First-principles data

compound	functional	binding of N2 [kJ/mol]	binding of CO2 [kJ/mol]	density [g/cm³]	largest sphere that passes [Å]
Cu on Al in CHA-type silica with 3 Ge	the DFT code (rVV10)	60.3	41.6	1.85	3.1